{"formula": "PbLi6I8", "sg": "#225", "xc": "r2SCAN+rVV10", "shortest Li–I distance [angstrom]": 3.03, "shortest Pb–I distance [angstrom]": 3.16}
{"formula": "Sn4Au3CuSr2", "sg": "#115", "xc": "DFT (r2SCAN)", "shortest Au–Sn distance [angstrom]": 2.69, "shortest Cu–Sn distance [angstrom]": 2.70, "shortest Sr–Sn distance [angstrom]": 3.53}
{"formula": "Ti5Ni4Zn", "sg": "P4/mmm", "xc": "DFT (r2SCAN)", "shortest Ti–Ni distance [angstrom]": 2.50, "shortest Ti–Zn distance [angstrom]": 2.78}
{"formula": "InLa2Sb", "sg": "#63", "xc": "r2SCAN+rVV10", "minimum In–In interatomic distance [angstrom]": 2.98, "shortest La–Sb distance [angstrom]": 3.17}
{"formula": "BaSr3Mg2", "sg": "P4/mmm", "xc": "DFT (r2SCAN)", "shortest Sr–Mg distance [angstrom]": 3.64, "minimum Ba–Ba interatomic distance [angstrom]": 4.23}
{"formula": "TcSnF6", "sg": "#148", "xc": "DFT (r2SCAN)", "shortest Tc–F distance [angstrom]": 1.95, "shortest Sn–F distance [angstrom]": 2.39}
{"formula": "UPbAgS4", "sg": "#74", "xc": "r2SCAN+rVV10", "shortest U–S distance [angstrom]": 2.56, "shortest Ag–S distance [angstrom]": 2.64, "shortest Pb–S distance [angstrom]": 2.80}
{"formula": "HfAsO4F", "sg": "#12", "xc": "DFT (r2SCAN)", "shortest As–O distance [angstrom]": 1.65, "shortest Hf–O distance [angstrom]": 2.05, "shortest Hf–F distance [angstrom]": 2.08}
{"formula": "InY2C", "sg": "#194", "xc": "DFT (r2SCAN)", "shortest Y–C distance [angstrom]": 2.49, "shortest Y–In distance [angstrom]": 3.42}
{"formula": "In7Co2Mg3", "sg": "#15", "xc": "DFT (r2SCAN)", "shortest Co–In distance [angstrom]": 2.58, "shortest Mg–Co distance [angstrom]": 2.77}
{"formula": "WFeLi4Te2O12", "sg": "#1", "xc": "r2SCAN+U", "shortest Te–O distance [angstrom]": 1.89, "shortest W–O distance [angstrom]": 1.90, "shortest Li–O distance [angstrom]": 1.91, "shortest Fe–O distance [angstrom]": 1.95}
{"formula": "NaCa2PuBr8", "sg": "P2/m", "xc": "r2SCAN+U", "shortest Ca–Br distance [angstrom]": 2.84, "shortest Pu–Br distance [angstrom]": 2.88, "shortest Na–Br distance [angstrom]": 2.92}
{"formula": "SnGa4Ba2Ge3", "sg": "#115", "xc": "DFT (r2SCAN)", "shortest Ga–Ge distance [angstrom]": 2.58, "shortest Ga–Sn distance [angstrom]": 2.76, "shortest Ba–Ga distance [angstrom]": 3.46}
{"formula": "sanguite (CuKCl3)", "xc": "r2SCAN+U+rVV10", "shortest Cu–Cl distance [angstrom]": 2.23, "shortest K–Cl distance [angstrom]": 3.12}
{"formula": "HfMnSi2", "sg": "Immm", "xc": "DFT (r2SCAN)", "minimum Si–Si interatomic distance [angstrom]": 2.34, "shortest Mn–Si distance [angstrom]": 2.36, "shortest Hf–Si distance [angstrom]": 2.71}
{"formula": "SrNi2Ga3", "sg": "Cmcm", "xc": "DFT (r2SCAN)", "shortest Ni–Ga distance [angstrom]": 2.39, "shortest Sr–Ga distance [angstrom]": 3.18}
{"formula": "C16H14O2S", "sg": "P-1", "xc": "r2SCAN+rVV10", "shortest H–O distance [angstrom]": 1.02, "shortest C–H distance [angstrom]": 1.08, "shortest C–O distance [angstrom]": 1.26, "minimum C–C interatomic distance [angstrom]": 1.35, "shortest C–S distance [angstrom]": 1.74}
{"formula": "AlRu6Nb5", "sg": "#71", "xc": "DFT (r2SCAN)", "shortest Nb–Ru distance [angstrom]": 2.63, "shortest Ru–Al distance [angstrom]": 2.63}
{"formula": "OsBr5", "sg": "#2", "xc": "r2SCAN+rVV10", "shortest Os–Br distance [angstrom]": 2.39}
{"formula": "PtFe4Ti5", "sg": "#123", "xc": "DFT (r2SCAN)", "shortest Ti–Fe distance [angstrom]": 2.54, "shortest Ti–Pt distance [angstrom]": 2.73}
{"formula": "SnZr2La", "sg": "#63", "xc": "DFT (r2SCAN)", "minimum Zr–Zr interatomic distance [angstrom]": 3.14, "shortest Zr–Sn distance [angstrom]": 3.17, "shortest La–Sn distance [angstrom]": 3.31}
{"formula": "Al2GaSc2", "sg": "#38", "xc": "DFT (r2SCAN)", "shortest Ga–Al distance [angstrom]": 2.55, "shortest Sc–Ga distance [angstrom]": 2.89, "shortest Sc–Al distance [angstrom]": 2.90}
{"formula": "Np2NiKS4", "sg": "#63", "xc": "DFT (r2SCAN)", "shortest Ni–S distance [angstrom]": 2.27, "shortest Np–S distance [angstrom]": 2.70, "shortest K–S distance [angstrom]": 3.17}
{"formula": "Pd6NbTi", "sg": "#123", "xc": "DFT (r2SCAN)", "shortest Nb–Pd distance [angstrom]": 2.77, "minimum Pd–Pd interatomic distance [angstrom]": 2.77, "shortest Ti–Pd distance [angstrom]": 2.77}
{"formula": "Bi2Pd7Ca", "sg": "#139", "xc": "DFT (r2SCAN)", "shortest Pd–Bi distance [angstrom]": 2.74, "shortest Ca–Pd distance [angstrom]": 2.86}
{"formula": "C13H16O", "sg": "#9", "xc": "r2SCAN+rVV10", "shortest H–O distance [angstrom]": 0.98, "shortest C–H distance [angstrom]": 1.08, "minimum C–C interatomic distance [angstrom]": 1.33}
{"formula": "Ag2TeSe2S", "sg": "#9", "xc": "r2SCAN+rVV10", "shortest Te–S distance [angstrom]": 2.42, "shortest Te–Se distance [angstrom]": 2.57, "shortest Ag–S distance [angstrom]": 2.64, "shortest Ag–Se distance [angstrom]": 2.64}
{"formula": "Zr3HgRb2O8", "sg": "#160", "xc": "DFT (r2SCAN)", "shortest Zr–O distance [angstrom]": 2.05, "shortest Hg–O distance [angstrom]": 2.14, "shortest Rb–O distance [angstrom]": 2.75}
{"formula": "Y5Co2Cu", "sg": "I4/mcm", "xc": "DFT (r2SCAN)", "minimum Co–Co interatomic distance [angstrom]": 2.22, "shortest Y–Co distance [angstrom]": 2.90, "shortest Y–Cu distance [angstrom]": 3.11}
{"formula": "InNi2Sr", "sg": "#51", "xc": "DFT (r2SCAN)", "minimum Ni–Ni interatomic distance [angstrom]": 2.50, "shortest Ni–In distance [angstrom]": 2.63, "shortest Sr–Ni distance [angstrom]": 2.84}
{"formula": "Zr4Ag3Au", "sg": "P4mm", "xc": "DFT (r2SCAN)", "minimum Ag–Ag interatomic distance [angstrom]": 2.88, "shortest Zr–Au distance [angstrom]": 2.89, "shortest Zr–Ag distance [angstrom]": 2.92}
{"formula": "Ba2ScCmO6", "sg": "Fm-3m", "xc": "DFT (r2SCAN)", "shortest Sc–O distance [angstrom]": 2.10, "Cm–O nearest-neighbor distance [angstrom]": 2.14, "shortest Ba–O distance [angstrom]": 3.00}